Computed values

α-SnO [P4/nmm], Na on Sn's site next to interstitial H, charge 0 | r2SCAN | Bader charge of Sn (one atom 3.3 Å from the defect's centre): 1.33 e | Bader charge of Sn (one atom 3.4 Å from the defect's centre): 1.31 e | Bader charge of O (one atom 3.7 Å from the defect's centre): -1.32 e | Bader charge of Sn (one atom 3.7 Å from the defect's centre): 1.27 e | Bader charge of O (one atom 3.8 Å from the defect's centre): -1.31 e | Bader charge of Sn (one atom 3.9 Å from the defect's centre): 1.32 e
Ta5N6 [P63/mcm], Sn on N's site | r2SCAN | Bader charge of Sn: 1.18 e | magnetic moment of Sn: 0 μB | relaxation volume: 9.6 Å³ | shortest Sn-N distance: 2.22 Å | shortest Sn-Ta distance: 2.74 Å
cubic WN [Pm-3m, cubic], interstitial Sn diffusion | r2SCAN | Bader charge of Sn (at the transition state): 0.11 e | magnetic moment of Sn (at the transition state): 0 μB | relaxation volume (at the transition state): 24.6 Å³ | shortest Sn-W distance (at the transition state): 2.43 Å | shortest Sn-N distance (at the transition state): 2.86 Å
clean (111) surface of copper, Sn atom (in C6H18N3Sn; bonded to 3 N, and to 3 Cu of the surface) of reacted Sn(NMe2)4 (split into C6H18N3Sn (on Cu) and C2H6N (on Cu)), coverage 0.67 per nm² | r2SCAN on r2SCAN+rVV10 geometries (remark: other products may be lower) | Bader charge of Sn (ground state): 1.45 e | Bader charge of Sn (with the core hole, counting its charge): 1.52 e | adsorbate's gain of Bader electrons with the core hole (which overstates the charge transfer): 0.83